First-principles data

With r2SCAN on r2SCAN+rVV10 geometries, we obtain for an O atom (in Cl3H2HfO3Zr; bonded to Hf and Zr) of the adsorbed product of the step Zr-O-H* + HfCl4 → Zr-O-HfCl3* + HCl (earlier: ZrCl4 binds at O-H and loses Cl as HCl, then H2O replaces the grafted group's Cl with OH, releasing HCl (three times)) on α-cristobalite SiO2(101) with 4.9 single silanols per nm² (coverage 0.61 per nm²) (remark: the product may have lower forms) a ground-state q_Bader(O) of -1.21 e, a net Bader charge of the core-ionized oxygen atom, core-hole charge included of -0.73 e and a Bader electron gain ΔN of the adsorbate in response to core ionization (overestimates the transferred charge) of 0.15. Calculations on a surface O atom (bonded to Al, and to W of the adsorbate; level with the adsorbate-free surface's top heavy atom) beside intact adsorbed WF6 on F/a-Al2O3 at 7.2 F atoms nm⁻² (surface concentration Γ = 0.90 nm⁻²) with r2SCAN on r2SCAN+rVV10 geometries (remark: one small patch, and a learned potential made the glass; the surface is metastable, as it has a lower form; a bond of the surface opens) yield a ground-state q_Bader(O) of -1.15 e. Calculations on the Si–O complex (Si_Hf–O_i) in monoclinic HfO2 [P21/c] (q = -2, 3-fold coordinated O site, host O–Hf bond lengths 2.04–2.14 Å) with r²SCAN yield a Bader charge on a single O atom at 2.8 Å from the defect centre of -1.33 e, a Bader charge on a single O atom at 3.2 Å from the defect centre of -1.36 e, a Bader charge on a single O atom at 3.3 Å from the defect centre of -1.30 e, a Bader charge on a single O atom at 3.8 Å from the defect centre of -1.30 e, a Bader charge on a single O atom at 4.0 Å from the defect centre of -1.48 e and a Bader charge on a single O atom at 4.1 Å from the defect centre of -1.28 e.